Calculated properties

We ran PBEsol+SOC on Sc2Ru3Ir (R-3m) and found that its near-Fermi-level density of states (DOS, window half-width ≈ 0.2 eV) is 0.896 states/eV per atom.
When Al2NP (Pmn21) (at 12 GPa) is calculated with HSE06, the theoretical minimum vertical band gap is 1.176 eV.
We ran PBEsol on Co3Ti2 (I4/mmm, no. 139) (in the Fe2Co3 lattice) and found that its near-Fermi-level density of states (DOS, window half-width ≈ 0.2 eV) is 0.865 states/eV per atom, its spin polarisation in the vicinity of the Fermi level is -24.42 % and its maximum spin magnetic moment on a single atom is 0.562 μ_B.
We ran HSE06 on Ca3S2Se (P-3m1, no. 164) ((10-10) biaxial strain, ε = -1.2%) and found that its theoretical minimum vertical band gap is 3.873 eV.